* ZnCN₂ [C2/m, no. 12]: PBEsol (remark: doubtful: it relaxed to a cell whose proportions differ from the given one's by over 8%) Tr(κL)/3 at 300 K 5.518 W m-1 K-1, direction-averaged lattice contribution to the thermal conductivity at 300 K with every element isotopically pure 5.552 W m-1 K-1, κL perpendicular to c at 300 K 4.143 W m-1 K-1, c-axis lattice thermal conductivity at 300 K 7.454 W m-1 K-1
* BiSbTe₃ [P2₁/m, no. 11]: PET-OMAD-S (machine-learned potential) Tr(κL)/3 at 300 K 0.844 W m-1 K-1, direction-averaged lattice contribution to the thermal conductivity at 300 K with every element isotopically pure 0.846 W m-1 K-1 [experiment: BiSbTe3 (R-3m): thermal conductivity = 1 W/(m K) (lattice part, p-type)]